1. LiThPt₂Ga₂ in P3̄m1: r2SCAN meta-GGA Th 6d orbital occupancy per atom 2.6, occupied Th 6d band center relative to the Fermi level -2.90 eV, Th 5f orbital occupancy per atom 0.5, occupied Th 5f band center relative to the Fermi level -2.13 eV, Pt 5d orbital occupancy per atom 8.9, occupied Pt 5d band center relative to the Fermi level -3.84 eV
2. Ga₂SiS in I4̄2d: GW (G0W0@r2SCAN) theoretical energy gap 2.3 eV
3. Ti₃Cu₄Si₂ in P6̄2m: r2SCAN meta-GGA (remark: metallic, and in good metals electrons carry most of the heat) bulk modulus divided by modulus of rigidity 1.84, vl 6.68 km/s, shear wave velocity 3.75 km/s, Debye-averaged speed of sound 4.17 km/s, T_Debye 521 K, κ_min 1.4 W/(m K)
4. LaFe2Al5 in Immm: r2SCAN meta-GGA 44 component of the elastic stiffness tensor in Voigt notation 49.3 GPa, 55 component of the elastic stiffness tensor in Voigt notation 54.1 GPa, 66 component of the elastic stiffness tensor in Voigt notation 77.0 GPa
5. tetragonal SrCrO3 in P4/mmm: r2SCAN+U density of states at the Fermi level 0.57 per eV per atom
6. Bi₂RuO₆ in C2/m: r2SCAN meta-GGA average Bader volume of Bi 17.2 Å³, average Bader volume of Ru 9.6 Å³, average Bader volume of O 12.5 Å³
7. AgCrGeSe₃ in Cmcm: r2SCAN meta-GGA rigidity modulus 23.6 GPa, Young's modulus E 60.8 GPa, transverse contraction ratio 0.29, volumetric mass density 5.91 g cm⁻³, bulk modulus 40.6 GPa, universal elastic anisotropy (AU) 1.7
8. Ba₈AuP₅ in I4̄: HSE06 hybrid DFT theoretical energy gap 1.5 eV